According to PBE+D3(BJ), a freestanding sheet of Pt₂SSeTe₂ (space group No. 156) (1 layer) has a mean nearest-neighbour distance of 2.574 Å, a separation of the outermost nuclei along the surface normal of 7.830 Å and a unit cell dimension a of 3.861 Å.
At the PBE+D3(BJ) level, a sheet of SnPtS4 (space group P2/m) (2 layers) shows a mean nearest-neighbour distance of 2.427 Å, a separation of the outermost nuclei along the surface normal of 8.172 Å and an average interlayer spacing of 5.353 Å.
At the PBE level, the (11-20) facet of SiC (space group No. 187) (6.2 Å film) shows a mean nearest-neighbour distance of 1.681 Å, a distance between the top and bottom atomic planes of the slab of 5.004 Å and a shortest interatomic distance of 1.361 Å.
At the PBEsol level, the (010) facet of Al₃P₂As (space group No. 44) (5.9 Å film) shows a mean nearest-neighbour distance of 2.360 Å, a distance between the top and bottom atomic planes of the slab of 4.288 Å and a shortest interatomic distance of 2.331 Å.
At the rev-vdW-DF2 level, a sheet of orthorhombic GeS (space group Pnma) (1 layer) shows a mean nearest-neighbour distance of 2.415 Å, a separation of the outermost nuclei along the surface normal of 2.579 Å, a unit cell dimension a of 3.675 Å and a cell length b of 4.323 Å.
According to PBE, the (001) facet of B1 ZrN (9.2 Å film) has a mean nearest-neighbour distance of 2.220 Å, a distance between the top and bottom atomic planes of the slab of 6.966 Å and a shortest interatomic distance of 2.141 Å.
At the r2SCAN+D3(BJ) level, a freestanding sheet of BiTeI (space group No. 156) (1 layer) shows a mean nearest-neighbour distance of 3.118 Å, a separation of the outermost nuclei along the surface normal of 3.785 Å and a unit cell dimension a of 4.365 Å.
At the PBEsol level, the (10-10) facet of In₆P₃SbAs₂ (space group No. 157) (19.2 Å film) shows a mean nearest-neighbour distance of 2.574 Å, a distance between the top and bottom atomic planes of the slab of 17.81 Å and a shortest interatomic distance of 2.488 Å.